DFT results

## SrGa2B2O7 in Cmcm, no. 63
GW (G₀W₀@r2SCAN) results
computed band gap: 7.16 eV

## K2TaF7 in P21/c
r²SCAN results
electron density of states mass: 38 m_e
effective density of conduction states at 300 K: 6e+21 per cm³
distance to the next conduction band: 0.00 eV
hole density of states mass: 28 m_e
effective density of valence states at 300 K: 3.7e+21 per cm³
distance to the next valence band: 0.00 eV

## TiPdBi in I4/mmm, no. 139
r²SCAN results
reflectance (450 nm): 47 %
reflectance (550 nm): 49 %
reflectance (633 nm): 49 %
reflectance (650 nm): 49 %

## Ba3Pd2Sb3 in Cmcm, no. 63
r2SCAN+rVV10 results
energy of formation: -1.01 eV per atom

## Zn2InAsO6 in C2/c, no. 15
r²SCAN results
volume: 11.3 Å³ per atom

## TiNi6Ge in P4/mmm, no. 123
r²SCAN results
field gradient Vzz (Ti): -1.77 ×10²¹ V/m²
field gradient's asymmetry (Ti): 0.00
quadrupole coupling size (Ti): 10.6 MHz
highest NQR line (Ti): 2.27 MHz
field gradient Vzz (Ge): -1.44 ×10²¹ V/m²
field gradient's asymmetry (Ge): 0.00

## La3HfPd12 in P4/mmm, no. 123
r²SCAN results
energy of formation: -0.83 eV per atom

## BaCF in C2/m, no. 12
r²SCAN results
elastic constant (C44): 6.5 GPa
elastic constant (C55): 24.0 GPa
elastic constant (C66): 21.5 GPa
elastic constant (C15): -7.7 GPa
elastic constant (C25): -1.8 GPa
elastic constant (C35): -8.2 GPa

## Cs4RbReO6 in C2/m
HSE06 results
computed least direct gap: 3.63 eV
computed band gap with spin-orbit coupling: 3.52 eV
computed least direct gap with spin-orbit coupling: 3.60 eV

## TlMoBr6 in P-1, no. 2
r2SCAN+U+rVV10 results
field gradient Vzz (Tl): -10.3 ×10²¹ V/m²
field gradient's asymmetry (Tl): 0.65

## Rb3Na2PuF9 in P-3m1
r²SCAN results
volume: 17.9 Å³ per atom

## Mn3Fe2Ge3O12 garnet
HSE06 results
sizes of the largest moments within atomic spheres (Mn): 4.42 μB
sizes of the largest moments within atomic spheres (Fe): 4.08 μB